Calculated properties

crystal & symmetry & theory & vibrationally corrected r²SCAN volume at 300 K [Å^3/atom] \\
\hline
O$_9$Ta$_3$Y & P2$_1$/m, No. 11 & r2SCAN, at 300 K with vibrations & 12.49 \\